First-principles data

| Compound | Space group | System | Functional | Remark | m$_{e}$* [mₑ] |
|---|---|---|---|---|---|
| YScIn2N4 | Cm | - | DFT-PBEsol | - | 0.15 |
| GeSiO$_{4}$ | Cmmm, no. 65 | on the lattice of SnSiO4 | DFT-PBEsol | - | 0.21 |
| Mg$_{4}$ZnO$_{5}$ | I4/m, no. 87 | - | DFT-PBE | - | 0.32 |
| TaVO$_{5}$ | Pm, no. 6 | - | DFT-PBEsol | doubtful | 1.14 |